Calculated properties

K2Sn2CS (space group P3m1) (+4.5% shear strain between [1-100] and [0001]) was studied in DFT-PBE, where its DOS within ~0.2 eV of EF equals 0.747 states/eV per atom, its energy difference ΔE with respect to the unstrained lattice equals 1.846 meV/atom and its shear stress component equals 0.455 GPa. Within optB88-vdW, rock-salt YAs (space group Fm-3m) is found to have a DOS within ~0.2 eV of EF of 0.104 states/eV per atom. Within DFT-PBEsol, C2 Mo1 Zr1 (space group No. 123) (at the lattice parameters of TaMoC2) is found to have a DOS within ~0.2 eV of EF of 0.385 states/eV per atom, an average Fermi velocity of 6.718 10⁵ m/s, a G_VRH of 222.4 GPa, a Young's modulus E in the Hill approximation of 557.3 GPa, a stiffness matrix element C11 of 651.1 GPa and a stiffness matrix element C12 of 344.9 GPa. Within DFT-PBE, Al1 As3 La2 (space group No. 187) is found to have a DOS within ~0.2 eV of EF of 0.441 states/eV per atom. Within DFT (LDA), B2 CoAl is found to have a DOS within ~0.2 eV of EF of 0.392 states/eV per atom, a ħω_p (directional average) of 4.201 eV and a direction-averaged ρλ of 16.14 10⁻¹⁶ Ω m². Within WC, TaW6Mo (space group P2/m) (+1% biaxial strain in the (001) plane) is found to have a DOS within ~0.2 eV of EF of 0.428 states/eV per atom. Within PBEsol+SOC, Au1 Cu1 Sn8 (space group No. 21) (+4.5% [100]/[001] shear strain) is found to have a DOS within ~0.2 eV of EF of 0.448 states/eV per atom. Within DFT-PBE, Fe1 Pd1 Pt2 (space group No. 47) (at the lattice parameters of FePt2Ni) is found to have a DOS within ~0.2 eV of EF of 0.928 states/eV per atom, an average Fermi velocity of 3.767 10⁵ m/s, a spin polarization near the Fermi level of 4.50 % and a highest spin magnetic moment among all atomic sites of 2.957 μ_B. Within DFT-PBE, Ga3PNSb (space group Imm2) is found to have a DOS within ~0.2 eV of EF of 0.216 states/eV per atom. Within DFT-PBEsol, δ-AuSn (space group No. 194) (-3% biaxial strain parallel to (11-20)) is found to have a DOS within ~0.2 eV of EF of 0.341 states/eV per atom, an energy difference ΔE with respect to the unstrained lattice of 17.49 meV/atom and a half-trace of the in-plane stress tensor (compression negative) of -4.286 GPa. Within optB88-vdW, Ni1 Pt1 Ru2 (space group No. 10) (P = 3 GPa) is found to have a DOS within ~0.2 eV of EF of 1.551 states/eV per atom and an average Fermi velocity of 3.047 10⁵ m/s. C1 N1 Nb1 W1 (space group No. 160) was studied in DFT (LDA), where its DOS within ~0.2 eV of EF equals 0.367 states/eV per atom and its average Fermi velocity equals 6.042 10⁵ m/s.